Simulation summary

compound, space group, case, method, remark, "lowest principal value of the defect elastic dipole, q = -1, Fermi energy at the valence-band maximum (expansion positive) [eV]", "intermediate principal double-force moment of the defect (elastic dipole, positive = expansive), charge -1, Fermi level at the top of the valence band [eV]", largest principal value of the elastic dipole tensor in charge state -1 with the Fermi level at the VBM (positive for lattice expansion) [eV]
monoclinic HfO2, P21/c, "Sr on Hf's site next to interstitial Cu, in its lowest form at each charge", r2SCAN, not checked against measurements, 13.9, 22.5, 33.0